Computed values

formula & symmetry & functional & remark & mean electron effective mass [electron masses] \\
\hline
LiHg2BSe4 & I-4 & HSE & - & 0.16 \\
CsAlC2S5O & P1 & r²SCAN & doubtful & 1.12 \\
MgCdSeTe & I2₁2₁2₁ & optPBE-vdW & - & 0.13 \\
Rb₃Al₂GaBi₃H₃ & R3 & DFT-LDA & - & 0.05 \\
ScZn₂SbS₃O₃ & P1 & GGA-PBEsol & - & 1.28 \\
Li₃H₂F & P-3m1 & r2SCAN+D3(BJ)+SOC & - & 0.51 \\
CsLiPdO₂ & C2/m & HISS & - & 0.62 \\
TlIn₄Br₅ & Immm & HSE & doubtful & 0.30 \\
LuAu₂GaS₄ & I-4 & GGA-PBEsol & - & 0.19 \\
CdAg₂ZrS₄ & I-4 & GGA-PBEsol & - & 0.62 \\
GeBiF₅ & C2/c & PBEsol+D3(BJ) & - & 0.54 \\
BaSrCaB₂O₆ & Cm & DFT-LDA & - & 0.58 \\
CdAsSe₃ & R-3 & r2SCAN+D3(BJ) & - & 0.20 \\
Ba2SrCaBi2Br2 & R3m & r2SCAN+D4 & doubtful & 0.79 \\
SrZrBi₂O₈ & C2/m & r²SCAN & - & 0.27 \\
KRhSe₂ & P-3m1 & EV93 & - & 0.41 \\